Relaxed structures from a DFT study of an adlayer of Al(CH3) on Al/Cu-terminated θ-CuAl2(101)

They can include metastable forms and reference structures, such as a clean host or a free molecule. Learned potentials proposed many of the starting structures, and made any amorphous part.

A slab (Al49CCu24H3), relaxed in rev-vdW-DF2 with the first 30 atoms held:
77
Lattice="12.0884 0 0 -3.0221 11.6434 0 0 0 25" pbc="T T F"
Al 3.979 2.763 6
Al 10.023 2.763 6
Al 0.957 6.644 6
Al 7.001 6.644 6
Al -2.065 10.525 6
Al 3.979 10.525 6
Cu 0 1.254 6.348
Cu 6.044 1.254 6.348
Cu 3.022 5.135 6.348
Cu 9.066 5.135 6.348
Cu 0 9.016 6.348
Cu 6.044 9.016 6.348
Al 0.957 3.626 6.696
Al 7.001 3.626 6.696
Al 3.979 7.507 6.696
Al 10.023 7.507 6.696
Al 0.957 11.388 6.696
Al 7.001 11.388 6.696
Al 2.065 1.235 7.896
Al 8.11 1.235 7.896
Al -0.957 5.116 7.896
Al 5.088 5.116 7.896
Al 2.065 8.997 7.896
Al 8.11 8.997 7.896
Cu 3.022 3.607 8.244
Cu 9.066 3.607 8.244
Cu 0 7.488 8.244
Cu 6.044 7.488 8.244
Cu 3.022 11.369 8.244
Cu 9.066 11.369 8.244
Al 5.084 2.079 8.587
Al 11.117 2.085 8.607
Al 2.046 5.965 8.588
Al 8.088 5.958 8.599
Al -0.978 9.838 8.588
Al 5.073 9.845 8.592
Al 3.978 7.444 9.746
Al 0.969 11.317 9.745
Al 0.967 3.577 9.752
Al 7.008 3.574 9.778
Al 10.041 7.445 9.762
Al 7.009 11.332 9.763
Cu 3.014 2.028 10.11
Cu 6.022 5.911 10.149
Cu 3.011 9.809 10.146
Cu 9.051 2.049 10.153
Cu -0.004 5.926 10.162
Cu 9.05 9.804 10.152
Al 4 4.388 10.423
Al 0.972 0.492 10.509
Al 7.015 0.5 10.514
Al 10.013 4.387 10.5
Al 0.966 8.26 10.504
Al 7.008 8.251 10.505
Al 5.037 1.98 11.646
Al 5.048 9.763 11.648
Al 11.088 2.01 11.664
Al 2.024 5.877 11.705
Al 8.044 5.859 11.66
Al -1.007 9.74 11.653
Cu 3.043 0.412 12.009
Cu 9.092 0.432 12.041
Cu -0.019 4.315 12.027
Cu 3.034 8.199 12.027
Cu 9.073 8.176 12.033
Cu 5.999 4.302 12.103
Al 7.731 2.547 12.347
Al 1.686 2.565 12.277
Al 4.778 6.519 12.301
Al 1.653 10.274 12.34
Al 7.711 10.284 12.339
Al -1.382 6.39 12.366
Al 3.802 4.145 13.33
C 3.57 4 15.286
H 3.638 2.946 15.598
H 2.585 4.386 15.589
H 4.353 4.574 15.805

A slab (Al49CCu24H3), relaxed in rev-vdW-DF2 with the first 30 atoms held:
77
Lattice="12.0884 0 0 -3.0221 11.6434 0 0 0 25" pbc="T T F"
Al 3.979 2.763 6
Al 10.023 2.763 6
Al 0.957 6.644 6
Al 7.001 6.644 6
Al -2.065 10.525 6
Al 3.979 10.525 6
Cu 0 1.254 6.348
Cu 6.044 1.254 6.348
Cu 3.022 5.135 6.348
Cu 9.066 5.135 6.348
Cu 0 9.016 6.348
Cu 6.044 9.016 6.348
Al 0.957 3.626 6.696
Al 7.001 3.626 6.696
Al 3.979 7.507 6.696
Al 10.023 7.507 6.696
Al 0.957 11.388 6.696
Al 7.001 11.388 6.696
Al 2.065 1.235 7.896
Al 8.11 1.235 7.896
Al -0.957 5.116 7.896
Al 5.088 5.116 7.896
Al 2.065 8.997 7.896
Al 8.11 8.997 7.896
Cu 3.022 3.607 8.244
Cu 9.066 3.607 8.244
Cu 0 7.488 8.244
Cu 6.044 7.488 8.244
Cu 3.022 11.369 8.244
Cu 9.066 11.369 8.244
Al 5.069 2.083 8.588
Al 11.11 2.077 8.599
Al 2.044 5.957 8.587
Al 8.095 5.964 8.592
Al -0.971 9.848 8.607
Al 5.084 9.841 8.587
Al 7 3.562 9.747
Al 3.991 7.435 9.744
Al 0.974 3.564 9.762
Al 10.031 7.451 9.763
Al 0.967 11.339 9.752
Al 7.008 11.336 9.778
Cu 9.044 2.03 10.149
Cu 6.034 5.928 10.147
Cu 3.014 9.79 10.11
Cu 3.018 2.045 10.162
Cu -0.016 5.923 10.152
Cu 9.052 9.811 10.153
Al 7.022 0.506 10.423
Al 0.947 0.506 10.5
Al 3.988 4.379 10.504
Al 10.03 4.37 10.505
Al 0.972 8.254 10.51
Al 7.015 8.263 10.513
Al 8.069 5.882 11.648
Al 5.036 9.742 11.646
Al 5.046 1.996 11.704
Al 11.066 1.978 11.661
Al 2.015 5.859 11.652
Al -1 9.773 11.664
Cu 3.004 0.434 12.027
Cu 0.006 4.295 12.033
Cu 6.056 4.318 12.028
Cu 3.044 8.175 12.01
Cu 9.092 8.194 12.04
Cu 9.021 0.421 12.102
Al 7.8 2.638 12.301
Al -1.355 6.403 12.339
Al 4.676 6.393 12.34
Al 1.687 10.328 12.277
Al 7.731 10.309 12.346
Al 1.64 2.509 12.366
Al 6.825 0.264 13.331
C 6.597 0.113 15.286
H 5.609 0.487 15.594
H 3.656 10.703 15.595
H 7.376 0.693 15.805

A slab (Al52C4Cu24H12), relaxed in rev-vdW-DF2 with the first 30 atoms held:
92
Lattice="12.0884 0 0 -3.0221 11.6434 0 0 0 25" pbc="T T F"
Al 3.979 2.763 6
Al 10.023 2.763 6
Al 0.957 6.644 6
Al 7.001 6.644 6
Al -2.065 10.525 6
Al 3.979 10.525 6
Cu 0 1.254 6.348
Cu 6.044 1.254 6.348
Cu 3.022 5.135 6.348
Cu 9.066 5.135 6.348
Cu 0 9.016 6.348
Cu 6.044 9.016 6.348
Al 0.957 3.626 6.696
Al 7.001 3.626 6.696
Al 3.979 7.507 6.696
Al 10.023 7.507 6.696
Al 0.957 11.388 6.696
Al 7.001 11.388 6.696
Al 2.065 1.235 7.896
Al 8.11 1.235 7.896
Al -0.957 5.116 7.896
Al 5.088 5.116 7.896
Al 2.065 8.997 7.896
Al 8.11 8.997 7.896
Cu 3.022 3.607 8.244
Cu 9.066 3.607 8.244
Cu 0 7.488 8.244
Cu 6.044 7.488 8.244
Cu 3.022 11.369 8.244
Cu 9.066 11.369 8.244
Al 5.068 2.075 8.594
Al 11.113 2.075 8.594
Al 2.06 5.964 8.615
Al 8.105 5.964 8.616
Al -0.967 9.841 8.618
Al 5.077 9.841 8.618
Al 0.961 3.564 9.734
Al 7.004 3.564 9.733
Al 3.985 7.463 9.777
Al 10.029 7.464 9.778
Al 0.979 11.329 9.809
Al 7.023 11.329 9.809
Cu -0.013 5.923 10.121
Cu 6.032 5.922 10.12
Cu 3.01 9.787 10.144
Cu 9.055 9.787 10.144
Cu 3.026 2.047 10.17
Cu 9.071 2.047 10.17
Al 0.988 0.511 10.436
Al 7.033 0.51 10.435
Al 3.977 4.41 10.541
Al 10.02 4.412 10.541
Al 0.933 8.311 10.458
Al 6.978 8.311 10.457
Al 5.068 1.961 11.734
Al 11.112 1.963 11.735
Al 1.984 5.889 11.73
Al 8.027 5.892 11.732
Al -1.046 9.784 11.769
Al 4.997 9.785 11.767
Cu 0 4.304 12.012
Cu 6.045 4.303 12.012
Cu 3.012 0.44 12.096
Cu 9.056 0.44 12.096
Cu 2.922 8.195 12.093
Cu 8.964 8.199 12.095
Al 1.74 2.629 12.295
Al 7.785 2.628 12.293
Al -1.23 6.562 12.281
Al 4.817 6.559 12.281
Al 1.988 10.579 12.356
Al 8.036 10.584 12.354
Al 0.773 8.202 13.359
Al 6.81 8.207 13.358
Al 0.995 0.303 13.554
Al 7.036 0.304 13.55
C 0.492 8.309 15.317
C 6.537 8.339 15.316
C 0.906 0.243 15.527
C 6.945 0.223 15.523
H -0.541 8.609 15.55
H 5.467 8.32 15.573
H 6.979 9.269 15.706
H 0.675 7.325 15.779
H 7.027 7.488 15.816
H 1.183 9.04 15.766
H 5.988 0.627 15.889
H 0.114 0.911 15.9
H 4 10.821 15.861
H -2.34 10.866 15.878
H 1.863 0.562 15.97
H 7.764 0.798 15.981

A slab (Al52C4Cu24H12), relaxed in rev-vdW-DF2 with the first 30 atoms held:
92
Lattice="12.0884 0 0 -3.0221 11.6434 0 0 0 25" pbc="T T F"
Al 3.979 2.763 6
Al 10.023 2.763 6
Al 0.957 6.644 6
Al 7.001 6.644 6
Al -2.065 10.525 6
Al 3.979 10.525 6
Cu 0 1.254 6.348
Cu 6.044 1.254 6.348
Cu 3.022 5.135 6.348
Cu 9.066 5.135 6.348
Cu 0 9.016 6.348
Cu 6.044 9.016 6.348
Al 0.957 3.626 6.696
Al 7.001 3.626 6.696
Al 3.979 7.507 6.696
Al 10.023 7.507 6.696
Al 0.957 11.388 6.696
Al 7.001 11.388 6.696
Al 2.065 1.235 7.896
Al 8.11 1.235 7.896
Al -0.957 5.116 7.896
Al 5.088 5.116 7.896
Al 2.065 8.997 7.896
Al 8.11 8.997 7.896
Cu 3.022 3.607 8.244
Cu 9.066 3.607 8.244
Cu 0 7.488 8.244
Cu 6.044 7.488 8.244
Cu 3.022 11.369 8.244
Cu 9.066 11.369 8.244
Al 5.077 2.079 8.618
Al 11.122 2.079 8.618
Al 2.046 5.956 8.594
Al 8.09 5.956 8.594
Al -0.962 9.845 8.615
Al 5.082 9.845 8.615
Al 3.983 7.445 9.734
Al 10.026 7.445 9.734
Al 0.979 3.566 9.809
Al 7.023 3.566 9.809
Al 0.963 11.344 9.777
Al 7.007 11.344 9.777
Cu 3.01 2.025 10.144
Cu 9.054 2.025 10.144
Cu 3.009 9.803 10.12
Cu 9.053 9.803 10.12
Cu 0.004 5.928 10.17
Cu 6.048 5.928 10.171
Al 4.011 4.391 10.435
Al 10.055 4.392 10.436
Al 0.934 0.548 10.457
Al 6.978 0.548 10.457
Al 0.954 8.292 10.541
Al 6.999 8.291 10.54
Al 2.046 5.843 11.734
Al 8.09 5.843 11.735
Al -1.038 9.772 11.73
Al 5.006 9.771 11.729
Al 4.998 2.021 11.768
Al 11.042 2.022 11.767
Cu 3.023 8.184 12.012
Cu 9.067 8.185 12.012
Cu 2.92 0.435 12.094
Cu 8.966 0.434 12.093
Cu -0.01 4.321 12.096
Cu 6.033 4.32 12.096
Al -1.282 6.51 12.294
Al 4.762 6.508 12.295
Al 1.793 10.442 12.281
Al 7.835 10.439 12.28
Al 1.989 2.819 12.355
Al 8.033 2.818 12.354
Al 0.767 0.443 13.357
Al 6.815 0.441 13.359
Al 4.016 4.182 13.552
Al 10.059 4.186 13.55
C 0.49 0.556 15.315
C 6.539 0.557 15.317
C 3.924 4.112 15.525
C 9.964 4.11 15.523
H 11.509 0.622 15.563
H 5.481 0.744 15.556
H 1.006 1.437 15.727
H 7.148 1.369 15.745
H -2.122 11.299 15.8
H 3.814 11.253 15.793
H 3.77 3.077 15.868
H 9.942 3.062 15.863
H 9.051 4.604 15.89
H 3.085 4.721 15.897
H 4.854 4.493 15.974
H 10.835 4.606 15.979

A slab (Al52C4Cu24H12), relaxed in rev-vdW-DF2 with the first 30 atoms held:
92
Lattice="12.0884 0 0 -3.0221 11.6434 0 0 0 25" pbc="T T F"
Al 3.979 2.763 6
Al 10.023 2.763 6
Al 0.957 6.644 6
Al 7.001 6.644 6
Al -2.065 10.525 6
Al 3.979 10.525 6
Cu 0 1.254 6.348
Cu 6.044 1.254 6.348
Cu 3.022 5.135 6.348
Cu 9.066 5.135 6.348
Cu 0 9.016 6.348
Cu 6.044 9.016 6.348
Al 0.957 3.626 6.696
Al 7.001 3.626 6.696
Al 3.979 7.507 6.696
Al 10.023 7.507 6.696
Al 0.957 11.388 6.696
Al 7.001 11.388 6.696
Al 2.065 1.235 7.896
Al 8.11 1.235 7.896
Al -0.957 5.116 7.896
Al 5.088 5.116 7.896
Al 2.065 8.997 7.896
Al 8.11 8.997 7.896
Cu 3.022 3.607 8.244
Cu 9.066 3.607 8.244
Cu 0 7.488 8.244
Cu 6.044 7.488 8.244
Cu 3.022 11.369 8.244
Cu 9.066 11.369 8.244
Al 5.068 2.075 8.594
Al 11.112 2.075 8.594
Al 2.06 5.964 8.615
Al 8.105 5.964 8.616
Al -0.967 9.841 8.618
Al 5.077 9.841 8.618
Al 0.96 3.564 9.734
Al 7.004 3.564 9.734
Al 3.984 7.464 9.777
Al 10.029 7.464 9.778
Al 0.978 11.329 9.809
Al 7.023 11.329 9.81
Cu -0.013 5.923 10.12
Cu 6.031 5.922 10.12
Cu 3.01 9.787 10.144
Cu 9.054 9.787 10.145
Cu 3.026 2.047 10.17
Cu 9.071 2.047 10.17
Al 0.988 0.511 10.436
Al 7.033 0.51 10.436
Al 3.976 4.411 10.54
Al 10.022 4.411 10.541
Al 0.933 8.311 10.458
Al 6.977 8.311 10.457
Al 5.068 1.963 11.733
Al 11.112 1.963 11.734
Al 1.982 5.891 11.732
Al 8.029 5.889 11.728
Al -1.048 9.785 11.769
Al 4.997 9.785 11.77
Cu 0 4.304 12.012
Cu 6.044 4.304 12.012
Cu 3.01 0.44 12.096
Cu 9.055 0.441 12.097
Cu 2.92 8.197 12.094
Cu 8.965 8.196 12.093
Al 1.74 2.629 12.294
Al 7.787 2.632 12.293
Al -1.225 6.563 12.281
Al 4.809 6.556 12.28
Al 1.988 10.581 12.353
Al 8.032 10.58 12.357
Al 0.769 8.207 13.361
Al 6.814 8.202 13.355
Al 7.032 0.309 13.549
Al 0.99 0.305 13.551
C 0.493 8.333 15.318
C 6.529 8.296 15.313
C 0.897 0.249 15.524
C 6.928 0.252 15.521
H 5.472 8.488 15.549
H -0.569 8.494 15.558
H 1.08 9.165 15.738
H 6.817 7.34 15.779
H 0.817 7.399 15.803
H 7.142 9.098 15.755
H 6.067 0.836 15.882
H 0.052 0.853 15.891
H -2.27 10.859 15.877
H 3.783 10.858 15.872
H 1.823 0.643 15.971
H 7.842 0.667 15.974

A slab (Al52C4Cu24H12), relaxed in rev-vdW-DF2 with the first 30 atoms held:
92
Lattice="12.0884 0 0 -3.0221 11.6434 0 0 0 25" pbc="T T F"
Al 3.979 2.763 6
Al 10.023 2.763 6
Al 0.957 6.644 6
Al 7.001 6.644 6
Al -2.065 10.525 6
Al 3.979 10.525 6
Cu 0 1.254 6.348
Cu 6.044 1.254 6.348
Cu 3.022 5.135 6.348
Cu 9.066 5.135 6.348
Cu 0 9.016 6.348
Cu 6.044 9.016 6.348
Al 0.957 3.626 6.696
Al 7.001 3.626 6.696
Al 3.979 7.507 6.696
Al 10.023 7.507 6.696
Al 0.957 11.388 6.696
Al 7.001 11.388 6.696
Al 2.065 1.235 7.896
Al 8.11 1.235 7.896
Al -0.957 5.116 7.896
Al 5.088 5.116 7.896
Al 2.065 8.997 7.896
Al 8.11 8.997 7.896
Cu 3.022 3.607 8.244
Cu 9.066 3.607 8.244
Cu 0 7.488 8.244
Cu 6.044 7.488 8.244
Cu 3.022 11.369 8.244
Cu 9.066 11.369 8.244
Al 5.086 2.082 8.586
Al 11.113 2.086 8.618
Al 2.069 5.972 8.606
Al 8.097 5.953 8.628
Al 5.08 9.838 8.596
Al -0.971 9.85 8.611
Al 0.985 3.57 9.742
Al 6.984 3.578 9.764
Al 3.996 7.443 9.818
Al 10.03 7.469 9.771
Al 0.991 11.305 9.781
Al 6.99 11.349 9.764
Cu 3.042 2.023 10.133
Cu -0.004 5.913 10.125
Cu 6.025 5.922 10.139
Cu 3.034 9.786 10.145
Cu 9.044 2.067 10.159
Cu 9.056 9.805 10.17
Al 7.025 0.526 10.441
Al 4.003 4.406 10.443
Al 0.994 8.276 10.442
Al 0.973 0.5 10.518
Al 6.982 8.309 10.45
Al 9.972 4.438 10.555
Al 11.085 1.991 11.667
Al 2.014 5.889 11.73
Al -0.973 9.729 11.73
Al 5.037 1.97 11.769
Al 7.989 5.909 11.778
Al 5.001 9.781 11.806
Cu 3.017 0.398 12.021
Cu -0.029 4.303 11.997
Cu 9.033 0.477 12.101
Cu 5.968 4.318 12.098
Cu 2.975 8.189 12.102
Cu 8.998 8.215 12.099
Al 1.724 2.588 12.276
Al 7.798 2.691 12.288
Al -1.191 6.609 12.284
Al 4.954 6.648 12.348
Al 1.914 10.498 12.336
Al 7.825 10.474 12.291
Al 3.802 4.292 13.331
Al 0.854 8.131 13.412
Al 6.942 0.388 13.474
Al 6.914 8.178 13.481
C 3.465 4.187 15.279
C 6.73 0.279 15.438
C 0.644 8.112 15.378
C 6.693 8.222 15.447
H 2.417 4.424 15.516
H 3.679 3.171 15.646
H -0.389 8.354 15.671
H 5.748 8.72 15.715
H 5.828 0.823 15.762
H 4.12 4.896 15.81
H 0.885 7.111 15.77
H 1.323 8.841 15.846
H 3.606 10.875 15.761
H 7.603 0.718 15.945
H 6.667 7.2 15.856
H 7.522 8.769 15.923

A slab (Al54C6Cu24H18), relaxed in rev-vdW-DF2 with the first 30 atoms held:
102
Lattice="12.0884 0 0 -3.0221 11.6434 0 0 0 25" pbc="T T F"
Al 3.979 2.763 6
Al 10.023 2.763 6
Al 0.957 6.644 6
Al 7.001 6.644 6
Al -2.065 10.525 6
Al 3.979 10.525 6
Cu 0 1.254 6.348
Cu 6.044 1.254 6.348
Cu 3.022 5.135 6.348
Cu 9.066 5.135 6.348
Cu 0 9.016 6.348
Cu 6.044 9.016 6.348
Al 0.957 3.626 6.696
Al 7.001 3.626 6.696
Al 3.979 7.507 6.696
Al 10.023 7.507 6.696
Al 0.957 11.388 6.696
Al 7.001 11.388 6.696
Al 2.065 1.235 7.896
Al 8.11 1.235 7.896
Al -0.957 5.116 7.896
Al 5.088 5.116 7.896
Al 2.065 8.997 7.896
Al 8.11 8.997 7.896
Cu 3.022 3.607 8.244
Cu 9.066 3.607 8.244
Cu 0 7.488 8.244
Cu 6.044 7.488 8.244
Cu 3.022 11.369 8.244
Cu 9.066 11.369 8.244
Al 5.079 2.091 8.614
Al 11.132 2.075 8.598
Al 2.05 5.958 8.599
Al 8.091 5.961 8.616
Al -0.982 9.841 8.569
Al 5.072 9.831 8.586
Al 7.018 3.569 9.747
Al 0.952 11.317 9.704
Al 7.004 11.32 9.73
Al 0.954 3.584 9.792
Al 10.033 7.453 9.79
Al 3.999 7.442 9.85
Cu 9.056 2.018 10.09
Cu 3.019 2.052 10.113
Cu -0.034 5.911 10.139
Cu 9.068 9.83 10.145
Cu 6.021 5.907 10.159
Cu 3.041 9.776 10.162
Al 7.028 8.283 10.436
Al 7.032 0.487 10.515
Al 10.015 4.399 10.472
Al 1.005 8.265 10.469
Al 0.933 0.582 10.567
Al 3.89 4.467 10.55
Al -0.957 9.819 11.615
Al 5.051 1.96 11.692
Al 11.028 1.994 11.716
Al 1.926 5.939 11.743
Al 8.043 5.924 11.777
Al 5.085 9.711 11.775
Cu 9.071 0.399 12.008
Cu 3.031 0.456 11.991
Cu 6.01 4.249 12.002
Cu 9.102 8.231 12.049
Cu -0.076 4.28 12.104
Cu 3.002 8.255 12.162
Al 1.873 10.565 12.242
Al 7.877 2.631 12.27
Al 2.083 2.819 12.308
Al -1.023 6.689 12.344
Al 7.793 10.372 12.285
Al 5.18 6.679 12.425
Al 9.855 4.317 13.347
Al 0.775 8.348 13.473
Al 7.18 8.018 13.612
Al 4.166 4.19 13.691
Al 1.35 4.657 14.089
Al 3.139 6.767 14.145
C 9.383 4.463 15.268
C 0.258 8.892 15.316
H -0.658 9.502 15.268
H 5.112 2.455 15.364
C 4.839 3.52 15.441
H 8.288 4.468 15.384
C 7.291 8.014 15.586
H 5.742 4.077 15.74
H 9.787 5.39 15.705
H 9.784 3.607 15.831
H 1.045 9.487 15.803
H 0.047 8.011 15.944
H 8.3 8.309 15.915
C 0.838 4.334 15.972
H 7.071 7.014 15.992
C 3.44 7.342 16.02
H 6.568 8.722 16.022
H 0.337 3.361 16.082
H 3.731 8.403 16.056
H 4.091 3.622 16.243
H 0.147 5.116 16.324
H 4.247 6.742 16.468
H 1.726 4.344 16.62
H 2.532 7.21 16.625

A slab (Al54C6Cu24H18), relaxed in rev-vdW-DF2 with the first 30 atoms held:
102
Lattice="12.0884 0 0 -3.0221 11.6434 0 0 0 25" pbc="T T F"
Al 3.979 2.763 6
Al 10.023 2.763 6
Al 0.957 6.644 6
Al 7.001 6.644 6
Al -2.065 10.525 6
Al 3.979 10.525 6
Cu 0 1.254 6.348
Cu 6.044 1.254 6.348
Cu 3.022 5.135 6.348
Cu 9.066 5.135 6.348
Cu 0 9.016 6.348
Cu 6.044 9.016 6.348
Al 0.957 3.626 6.696
Al 7.001 3.626 6.696
Al 3.979 7.507 6.696
Al 10.023 7.507 6.696
Al 0.957 11.388 6.696
Al 7.001 11.388 6.696
Al 2.065 1.235 7.896
Al 8.11 1.235 7.896
Al -0.957 5.116 7.896
Al 5.088 5.116 7.896
Al 2.065 8.997 7.896
Al 8.11 8.997 7.896
Cu 3.022 3.607 8.244
Cu 9.066 3.607 8.244
Cu 0 7.488 8.244
Cu 6.044 7.488 8.244
Cu 3.022 11.369 8.244
Cu 9.066 11.369 8.244
Al 5.088 2.088 8.611
Al 11.132 2.088 8.611
Al 2.066 5.97 8.611
Al 8.11 5.969 8.611
Al -0.956 9.851 8.611
Al 5.088 9.851 8.612
Al 0.975 3.573 9.796
Al 7.019 3.573 9.796
Al 3.997 7.454 9.796
Al 10.04 7.454 9.795
Al 0.974 11.335 9.797
Al 7.019 11.335 9.796
Cu 3.029 2.039 10.14
Cu 9.073 2.039 10.14
Cu 0.006 5.92 10.14
Cu 6.051 5.92 10.14
Cu 3.029 9.802 10.141
Cu 9.073 9.802 10.141
Al 0.965 0.552 10.457
Al 7.009 0.552 10.457
Al 3.988 4.432 10.457
Al 10.031 4.433 10.457
Al 0.965 8.315 10.457
Al 7.009 8.314 10.458
Al 5.019 2.025 11.79
Al 11.064 2.025 11.788
Al 1.998 5.905 11.787
Al 8.042 5.905 11.79
Al -1.025 9.786 11.792
Al 5.02 9.786 11.792
Cu 2.975 0.449 12.085
Cu 9.02 0.449 12.084
Cu -0.046 4.33 12.084
Cu 5.998 4.33 12.085
Cu 2.976 8.211 12.084
Cu 9.02 8.211 12.084
Al 1.921 2.78 12.309
Al 7.965 2.78 12.309
Al -1.105 6.658 12.307
Al 4.943 6.661 12.309
Al 1.918 10.54 12.311
Al 7.961 10.539 12.309
Al 0.875 0.475 13.412
Al 6.921 0.474 13.413
Al 3.9 4.357 13.414
Al 9.945 4.353 13.415
Al 0.878 8.233 13.413
Al 6.923 8.234 13.416
C 0.585 0.461 15.373
C 6.642 0.46 15.375
C 3.613 4.341 15.375
C 9.663 4.336 15.377
C 0.596 8.194 15.374
C 6.648 8.205 15.379
H 5.617 0.773 15.629
H 11.65 0.783 15.621
H 2.59 4.662 15.626
H 8.643 4.664 15.63
H -0.429 8.503 15.632
H 5.617 8.495 15.637
H 3.759 3.323 15.772
H 9.801 3.317 15.772
H 0.752 7.174 15.759
H 6.824 7.19 15.77
H -2.294 11.087 15.771
H 3.776 11.088 15.774
H 1.298 1.135 15.874
H 7.351 1.141 15.87
H 4.327 5.014 15.876
H 10.382 5.004 15.877
H 1.305 8.869 15.88
H 7.345 8.897 15.877

A slab (Al54C6Cu24H18), relaxed in rev-vdW-DF2 with the first 30 atoms held:
102
Lattice="12.0884 0 0 -3.0221 11.6434 0 0 0 25" pbc="T T F"
Al 3.979 2.763 6
Al 10.023 2.763 6
Al 0.957 6.644 6
Al 7.001 6.644 6
Al -2.065 10.525 6
Al 3.979 10.525 6
Cu 0 1.254 6.348
Cu 6.044 1.254 6.348
Cu 3.022 5.135 6.348
Cu 9.066 5.135 6.348
Cu 0 9.016 6.348
Cu 6.044 9.016 6.348
Al 0.957 3.626 6.696
Al 7.001 3.626 6.696
Al 3.979 7.507 6.696
Al 10.023 7.507 6.696
Al 0.957 11.388 6.696
Al 7.001 11.388 6.696
Al 2.065 1.235 7.896
Al 8.11 1.235 7.896
Al -0.957 5.116 7.896
Al 5.088 5.116 7.896
Al 2.065 8.997 7.896
Al 8.11 8.997 7.896
Cu 3.022 3.607 8.244
Cu 9.066 3.607 8.244
Cu 0 7.488 8.244
Cu 6.044 7.488 8.244
Cu 3.022 11.369 8.244
Cu 9.066 11.369 8.244
Al 5.088 2.079 8.622
Al 11.127 2.087 8.575
Al 2.069 5.966 8.612
Al 8.081 5.965 8.598
Al -0.964 9.842 8.566
Al 5.078 9.854 8.622
Al 0.949 3.573 9.747
Al 0.939 11.332 9.743
Al 7.036 3.592 9.79
Al 10.042 7.435 9.785
Al 3.991 7.474 9.812
Al 7.041 11.316 9.767
Cu 2.994 2.031 10.113
Cu 9.093 2.028 10.132
Cu -0.012 5.916 10.132
Cu 3.014 9.834 10.15
Cu 9.093 9.786 10.118
Cu 6.051 5.943 10.225
Al 0.966 0.522 10.428
Al 3.961 4.426 10.445
Al 0.948 8.329 10.441
Al 7.017 0.544 10.542
Al 9.989 4.428 10.492
Al 7.065 8.255 10.501
Al 5.002 1.949 11.687
Al 11.084 1.981 11.777
Al 1.955 5.982 11.759
Al -1.023 9.791 11.794
Al 5.065 9.783 11.767
Al 8.087 5.889 11.935
Cu 9.077 0.413 12.015
Cu 5.957 4.223 12.037
Cu 2.969 0.455 12.08
Cu -0.051 4.317 12.052
Cu 9.091 8.214 12.062
Cu 2.957 8.289 12.092
Al 1.732 2.628 12.242
Al 8.021 2.805 12.323
Al -1.078 6.626 12.347
Al 1.803 10.52 12.283
Al 7.981 10.492 12.298
Al 5.015 6.923 12.367
Al 3.821 4.525 13.234
Al 0.877 0.344 13.475
Al 10.014 4.235 13.515
Al 0.883 8.21 13.472
Al 7.128 8.16 13.595
Al 6.512 5.449 14.057
H 2.092 3.892 15.086
C 3.176 4.078 15.065
C 0.714 0.349 15.448
H 3.693 3.183 15.447
C 0.635 8.206 15.437
C 10.134 4.228 15.494
C 7.096 8.753 15.495
H 7.152 9.85 15.568
H 3.395 4.92 15.743
H -0.293 8.731 15.711
H 11.867 0.84 15.76
H 11.096 3.767 15.779
H 0.567 7.174 15.816
H -2.319 10.965 15.843
H 1.559 0.89 15.903
H 10.127 5.256 15.891
H 1.478 8.708 15.937
H 9.324 3.66 15.975
C 6.516 5.142 16.004
H 7.972 8.337 16.021
H 6.19 8.415 16.02
H 6.408 4.069 16.227
H 7.454 5.497 16.453
H 5.683 5.678 16.483

A slab (Al54C6Cu24H18), relaxed in rev-vdW-DF2 with the first 30 atoms held:
102
Lattice="12.0884 0 0 -3.0221 11.6434 0 0 0 25" pbc="T T F"
Al 3.979 2.763 6
Al 10.023 2.763 6
Al 0.957 6.644 6
Al 7.001 6.644 6
Al -2.065 10.525 6
Al 3.979 10.525 6
Cu 0 1.254 6.348
Cu 6.044 1.254 6.348
Cu 3.022 5.135 6.348
Cu 9.066 5.135 6.348
Cu 0 9.016 6.348
Cu 6.044 9.016 6.348
Al 0.957 3.626 6.696
Al 7.001 3.626 6.696
Al 3.979 7.507 6.696
Al 10.023 7.507 6.696
Al 0.957 11.388 6.696
Al 7.001 11.388 6.696
Al 2.065 1.235 7.896
Al 8.11 1.235 7.896
Al -0.957 5.116 7.896
Al 5.088 5.116 7.896
Al 2.065 8.997 7.896
Al 8.11 8.997 7.896
Cu 3.022 3.607 8.244
Cu 9.066 3.607 8.244
Cu 0 7.488 8.244
Cu 6.044 7.488 8.244
Cu 3.022 11.369 8.244
Cu 9.066 11.369 8.244
Al 5.088 2.088 8.611
Al 11.132 2.088 8.612
Al 2.065 5.969 8.611
Al 8.11 5.97 8.611
Al -0.956 9.851 8.611
Al 5.088 9.851 8.612
Al 0.975 3.573 9.797
Al 7.018 3.573 9.796
Al 3.996 7.455 9.795
Al 10.04 7.454 9.796
Al 0.974 11.335 9.796
Al 7.019 11.335 9.797
Cu 3.03 2.04 10.141
Cu 9.072 2.039 10.14
Cu 0.006 5.921 10.141
Cu 6.051 5.921 10.14
Cu 3.028 9.802 10.141
Cu 9.073 9.802 10.141
Al 0.966 0.552 10.458
Al 7.008 0.553 10.458
Al 3.988 4.433 10.457
Al 10.031 4.433 10.457
Al 0.964 8.315 10.457
Al 7.009 8.314 10.457
Al 5.018 2.026 11.794
Al 11.064 2.025 11.788
Al 1.998 5.905 11.788
Al 8.042 5.905 11.79
Al -1.026 9.788 11.793
Al 5.019 9.787 11.79
Cu 2.975 0.45 12.085
Cu 9.019 0.449 12.084
Cu -0.046 4.33 12.084
Cu 5.997 4.332 12.085
Cu 2.974 8.211 12.083
Cu 9.018 8.212 12.084
Al 1.923 2.781 12.309
Al 7.96 2.777 12.308
Al -1.106 6.659 12.309
Al 4.939 6.66 12.306
Al 1.918 10.54 12.309
Al 7.967 10.544 12.31
Al 0.876 0.478 13.416
Al 6.921 0.472 13.414
Al 3.899 4.356 13.417
Al 9.943 4.353 13.413
Al 0.876 8.235 13.413
Al 6.919 8.239 13.412
C 6.644 0.444 15.377
C 0.596 0.469 15.378
C 3.622 4.35 15.379
C 9.664 4.317 15.375
C 0.598 8.202 15.375
C 6.638 8.209 15.374
H 5.595 0.658 15.633
H 11.637 0.698 15.63
H 8.612 4.518 15.631
H 2.578 4.59 15.633
H -0.447 8.436 15.632
H 5.583 8.39 15.628
H 9.929 3.324 15.772
H 3.852 3.353 15.788
H 0.831 7.2 15.77
H 6.923 7.223 15.776
H -2.186 11.117 15.787
H 3.875 11.093 15.776
H 1.247 1.211 15.865
H 7.287 1.19 15.869
H 4.282 5.086 15.865
H 10.298 5.069 15.869
H 1.256 8.932 15.871
H 7.257 8.976 15.865
